DFT results

HSE06 gives interstitial hydrogen near the Al2O3/Ge(001) heterointerface (2.2 Å into the amorphous Al2O3 from interface 2, the lower (001) face of Ge against Al2O3, bonded to 1 O at charge +1, bonded to 1 O at charge -1, Fermi level at the VBM of Ge, against H2 molecules) (remark: one site in one model; the H stays a proton, with its electrons on the stack's own atoms; not checked against measurements) a formation energy (charge 0) of 0.04 eV and a formation energy (charge -1) of 0.25 eV.
harmonic transition-state theory on RPBE//rev-vdW-DF2 predicts that the reaction H2O* + Cl* → HCl* + OH* on Rh(211) precovered with 5.6 Cl per nm² (1.07 nm² cell) has a log10 of the forward rate constant in s⁻¹ (200 °C, per site at unit coverages) of -2.4, a log10 of the forward rate constant in s⁻¹ (300 °C, per site at unit coverages) of 0.2, a log10 of the forward rate constant in s⁻¹ (400 °C, per site at unit coverages) of 2.0 and a log10 of the backward rate constant in s⁻¹ (300 °C, per site at unit coverages) of 7.2.
PBEsol predicts that the band of the bend of OH bonded to two Zr (mixed with the antisymmetric Zr-O stretch of OH bonded to two Zr; the 4th highest in wavenumber of 4 such; one mode per cell) at the reacting site after the step O-H* + HfCl4 → O-HfCl3* + HCl on hydroxylated monoclinic ZrO2(001), with 7.5 bridging OH per nm² (1.1 nm² cell) (remark: not checked against measurements; the product may have lower forms; less sure, as it couples to atoms that were held; rough, from few k-points) has an infrared intensity (per cell, summed over both in-plane directions) of 140 km/mol.
r2SCAN gives cleavage through a sheet of Se on Ru sites in the (0001) plane of Ru (space group P63/mmc) (3.95 Se per nm² or 1 per 4 primitive cells of the plane, neutral cell, cut between atomic planes 2.13 Å apart) (remark: not checked against measurements) a relaxed work of separation (both faces together) of 3.85 J/m².
r2SCAN gives an O atom (bonded to 1 In and 2 Ga at 1.85 to 2.30 Å) in amorphous indium gallium oxide with an atomic In:Ga ratio of 1:2 (pristine, quenched model 3) (remark: such values missed their lab check; a learned potential made the glass) a quadrupole coupling C_Q of ¹⁷O of 6.17 MHz and a field-gradient asymmetry η of 0.61.
PBEsol ΔSCF on r2SCAN+rVV10 geometries gives a C atom (in C6H15O3Si; bonded to 2 H, O and C; one of 3 alike) of reacted Si(OEt)4 (split into C6H15FO3Si (with F from the slab, with no bond to the surface) and C2H5O (on Si)) on Si(100)-(2×1), with one F on each dimer atom (coverage 0.85 per nm²) (remark: not checked against measurements; other products may be lower) a core-level C 1s binding-energy shift (relative to C bonded to 2 H, O and C in gaseous Si(OEt)4) of 0.01 eV.
PBEsol at r2SCAN's lattice predicts that B on Al's site next to Li on Al's site in wurtzite AlN (space group P63mc) (charge -1, C1 symmetry) (remark: further local modes may be missing) has a mean distance from B to 2 N neighbours (for the defect's B) of 1.613 Å and a mean distance from Li to 3 N neighbours (for the defect's Li) of 1.962 Å.
r2SCAN+rVV10 predicts that the etch step (*O)3SiF + H2O(g) → (*O)2SiF(OH) + *OH (H2O breaking the Si-O back bond; once the site has reacted with 1 HF) on bare α-quartz SiO2(0001) closed by siloxane bridges (1.44 nm² supercell) has a zero-point correction to the activation barrier (from the adsorbed state) of -0.07 eV, a zero-point correction to the transition-state energy (relative to the separated reactants) of 0.00 eV, a zero-point correction to the adsorption energy before reaction of 0.06 eV and a zero-point correction to the reaction energy (from the separated reactants to the product) of 0.07 eV.
r2SCAN gives an O atom (bonded to 1 In, 1 Ga and 2 Zn; 3.04 Å from the defect) at an O vacancy holding two H (charge 0; as two H on metals; the missing O was bonded to 1 Ga and 3 Zn; nearest metals Ga at 1.6 Å, Zn at 2.1 Å, Zn at 2.2 Å, Zn at 2.7 Å and Zn at 3.4 Å) in a-InGaZnO (In:Ga:Zn = 1:3:6) (remark: such values missed their lab check; a learned potential made the glass; the sign means little, as η is near 1) a quadrupole coupling C_Q of ¹⁷O of 2.62 MHz and a field-gradient asymmetry η of 0.98.
ωB97M-V//r2SCAN+rVV10 predicts that the reaction Al* + 3 F* + 2 iPrOH(g) → Al vacancy + AlF(OiPr)2(g) + 2 HF(g) at a top Al atom (originally bonded to 3 F and 3 O) on fluorinated α-Al2O3(0001), with 10.2 F per nm² (in a rebuilt form of the surface, 1.37 nm² cell) (remark: r2SCAN+rVV10 missed its lab check on which materials etch; the surface has many rebuilt forms, and lower ones may exist) has an overall reaction energy per atom removed of 5.57 eV.
r2SCAN gives a Ga atom (bonded to 4 O at 1.80 to 1.89 Å) (the higher in coupling of 2 such) in non-crystalline Ga2O3 (pristine, quenched model 7) (remark: such values missed their lab check; a learned potential made the glass; the sign means little, as η is near 1) a quadrupole coupling C_Q of ⁷¹Ga of 19.2 MHz and a field-gradient asymmetry η of 0.95.
LDA predicts that layered hexagonal (held flat) AlN with Mg on 8.33% of the cation sites and Hf on 8.33% of the cation sites (clamped to the wurtzite phase's (0001) plane at +3% biaxial strain, one quasi-random Al40Mg4Hf4N48 cell) (remark: not checked against measurements) has a lattice constant a of 3.249 Å and a lattice constant c of 4.281 Å.
harmonic transition-state theory on r2SCAN+rVV10//rev-vdW-DF2 gives the reaction AlCl3* → AlCl2* + Cl* on Al-terminated Al3Ti(110) precovered with 8.6 CH3 per nm² (1.4 nm² cell) (remark: the same calculation in rev-vdW-DF2 missed its lab check on clean surfaces' barriers; the layer has a lower arrangement that the search missed; the barrier may be far too high, as the path may not begin at the reactant's lowest pose; the surface itself rearranges; counts from the reactant's rearranged layer; the top may be too high, as its layer is in a higher form than the reactant's; the layer is metastable; only an estimate, as no saddle converged; may be too fast, as any rise to the separated fragments isn't counted) a log10 of the reaction probability per collision from the gas (300 °C, if the layer doesn't block it) of -15.0.
r2SCAN-D4//ωB97X-D3(BJ) gives the gas-phase reaction MoH2Cp2 + SiCl(OSiH3)3 → MoHCp2Cl + SiH(OSiH3)3 (second reactant: a molecular model of a chloride; surface modeled: silica) (remark: not checked against measurements) a reaction enthalpy at 298 K of 45.2 kJ/mol.
RPBE predicts that As at the Σ5 (310)[001] symmetric tilt grain boundary in fcc Cu (one solute atom per 0.81 nm²) (remark: the same calculation in r2SCAN missed its lab check) has a segregation energy from a substitutional site in bulk Cu (negative if bound) (most stable site) of -0.52 eV.
HSE06 on r2SCAN geometries predicts that an In atom (bonded to 5 O; 2.98 Å from the defect) at interstitial H (charge -1; as H on metal; nearest metals In at 1.8 Å, Zn at 2.2 Å, Zn at 2.5 Å, In at 2.7 Å and In at 3.0 Å) in amorphous indium zinc oxide with an atomic In:Zn ratio of 2:1 (remark: such values missed their lab check, which had only other elements; a learned potential made the glass; usually not the lowest form at this charge; includes a lasting rearrangement of the glass) has a quadrupole coupling C_Q of ¹¹⁵In of -174 MHz.
RPBE on rescaled r2SCAN geometries predicts that MoSi2 (space group I4/mmm, tetragonal) has a formation energy of -0.47 eV per atom. When it is measured, the formation enthalpy is -0.4557 eV/atom (298 K).
ωB97M-V/SMD//B3LYP-D4 predicts that the intermediate in the aqueous oxidation of the Si-Si bond of Si(OH)3-Si(SiH3)(GeH3)2 (a cluster model of SiGe) by H2O2 (3 further explicit waters, etchant at 1 mol/L, multistep oxidation; at this point: adduct) has a Si-Si Wiberg bond order (bond to the leaving group) of 0.79, an intrinsic atomic orbital charge on the central Si of 1.58 e and an intrinsic atomic orbital charge on the leaving Si of -0.18 e.
r2SCAN gives a Ga atom (bonded to 4 O; 3.05 Å from the defect) at an O vacancy (charge 0; the missing O was bonded to 2 Ga and 1 Zn; nearest metals Ga at 1.7 Å, Zn at 1.9 Å, Ga at 2.9 Å, Ga at 3.0 Å and Ga at 3.6 Å) in amorphous gallium zinc oxide with an atomic Ga:Zn ratio of 1:1 (remark: such values missed their lab check; a learned potential made the glass; includes a lasting rearrangement of the glass) a quadrupole coupling C_Q of ⁷¹Ga of -18.8 MHz and a field-gradient asymmetry η of 0.61.
HISS predicts that a dangling-bond center As2O≡In• near the interface between HfO2 and an In-terminated InAs(001) substrate (0.3 Å into the InAs from interface 1, the upper cation-terminated (001) face of InAs against HfO2, total charge 0, reaction: among the atoms of In• + HF, a step that breaks As-In and F-H and forms As-H) (remark: one path at one site in one model; the start was held apart, and is no minimum; the path dips below its start; not checked against measurements) has an energy of the initial state relative to the neutral dangling bond alone and HF in the gas of 0.00 eV.
r2SCAN predicts that Sn on Zn's site in zinc-blende ZnSe (space group F-43m) (net spin 0 μB at charge +2 and 1 μB at charge +1) (remark: this method missed its lab check) has a transition level above valence band (+2/+1) of 0.78 eV and a transition level below conduction band (+2/+1) of 1.10 eV.
r2SCAN+rVV10 gives the reaction O-H* + WF6 → O-WF5* + HF (first ligand exchange) on hydroxylated bixbyite In2O3(111) (3.4 bridging OH nm⁻²) (surface cell area 1.78 nm²) (remark: this method missed its lab check on barriers; other bonds change too) an activation barrier (from the adsorbed state) of 0.93 eV, a transition-state energy (relative to the separated reactants) of -1.37 eV, a reverse barrier (from the adsorbed products) of 0.71 eV and an overall barrier (largest rise from any state to a later one, desorption included) of 1.26 eV.
PBEsol on rescaled r2SCAN geometries predicts that diffusion of interstitial F in Nb (space group Im-3m, cubic) (remark: not checked against measurements) has a migration barrier for diffusion in three dimensions (without zero-point energy) of 0.53 eV and a migration barrier for diffusion in three dimensions (with zero-point energy from r2SCAN) of 0.52 eV.
ωB97M-V//ωB97X-D3(BJ) gives gaseous PdCpH (name: (cyclopentadienyl)hydridopalladium) an electronic energy of the triplet relative to the singlet of 0.47 eV.
RPBE//rev-vdW-DF2 gives the surface step Co(CH2CHCH2)(CO)3(ads) → Co(CO)3(ads) + CH2CHCH2(ads) on Co/Si-terminated CoSi(100) with a preadsorbed CH3 coverage of 5.1 nm⁻² (1.56 nm² surface supercell) (remark: the barrier may be too high, as the path starts above the reactants' lowest state; the reactant is unbound in this method, so this means little) an activation barrier from the adsorbed reactant of 1.89 eV.
r2SCAN+rVV10 gives the reaction Zr(CH3)3* + F* + CH4(g) → Zr(CH3)4* + HF(g) at a top Zr atom (originally bonded to 6 F) on amorphous ZrF4 (1.39 nm² cell) (remark: not checked against measurements; one site of one small amorphous model) a reaction energy of the ligand's uptake of 3.81 eV.
HSE06 gives Al on Y's site next to Si on Y's site in cubic Y2O3 (space group Ia-3) (charge 0, spin 1/2, on the Y site with 6 O at a mean 2.28 Å and the Y site with 6 O at a mean 2.28 Å, about C1 symmetry, nucleus: O with 4 Y at 2.23 to 2.29 Å, 4.26 Å from the atom with the most spin) (remark: this charge is never the stable one) an isotropic ¹⁷O hyperfine coupling a of -17.2 MHz, an axial ¹⁷O hyperfine coupling b (A∥ = a + 2b) of -3.36 MHz, a quadrupole coupling eQVzz/h of ¹⁷O of -1.02 MHz, a field-gradient asymmetry η of 0.19, a net spin on the atom (in its Voronoi cell) of 0.066 electrons and a net s spin on the atom (in its PAW sphere) of 0.002 electrons.
PBEsol ΔSCF on r2SCAN+rVV10 geometries gives a surface Hf atom (bonded to 6 O, and to Cl of the adsorbate; 3.9 Å below the adsorbate-free surface's top heavy atom) beside intact adsorbed ZrCl4 on amorphous HfO2 with 6.7 F per nm² (coverage 0.84 per nm²) (remark: its lab check passed, but had no case like this; one small patch, and a learned potential made the glass; the surface is metastable, as it has a lower form; a bond of the surface opens; less sure for a transition metal in a compound) a core-level Hf 4f7/2 binding-energy shift (relative to the substrate's own line) of 0.51 eV.
RPBE at r2SCAN's lattice predicts that a substitutional Hf impurity at the La site neighboring a substitutional N impurity at the O site (Hf_La–N_O) in hexagonal La2O3 (space group P-3m1, trigonal) (charge -2, at a 4-fold site of O, C1 but nearly Cs symmetry, local vibrational mode: the 2nd highest of 2, mainly a stretch of Hf-N) (remark: its lab check passed, but had no case like this; may lie within the host's longitudinal optical band) has a harmonic wavenumber of 553 cm-1.
r2SCAN + transition-state theory with a kT/h prefactor predicts that near-interface V_O, SiO2 on Si-strained Si0.5Ge0.5(001) (5.7 Å into the amorphous SiO2 from interface 1, total charge 0, reaction: Si-Si + H2 → Si-H + H-Si) (remark: one path at one site in one model; the reactants have a lower arrangement; not checked against measurements) has a log10 of the zero-point-corrected forward rate per second (at 125 °C) of -7.8 and a log10 of the zero-point-corrected forward rate per second (at 400 °C) of 0.9.
rev-vdW-DF2 predicts that Mo((CH3)3CN)2Cl2 adsorbed on Mo(110) precovered with 24.0 B per nm² (1.75 nm² surface supercell) (remark: an adsorbed state may be short-lived; the search may have missed a lower arrangement of the layer) has a longest C-N bond length within the adsorbate of 1.55 Å and a longest Mo-Cl bond length within the adsorbate of 2.73 Å.
r2SCAN with half a core hole gives an O atom (neighbours Zn at 2.00 Å (which has 5 O), Zn at 2.02 Å (5 O), Zn at 2.06 Å (4 O), Zn at 2.17 Å (5 O), In at 2.17 Å (6 O)) in amorphous indium zinc oxide with an atomic In:Zn ratio of 1:5 (no defects, quench #3, broadening = 1 eV, energy calibrated to expt. ZnO peak) (remark: not checked against measurements; a learned potential made the glass) a peak cross-section of the O K-edge absorption (1st of 2 peaks) of 0.79 Mb and a peak cross-section of the O K-edge absorption (2nd of 2 peaks) of 1.15 Mb.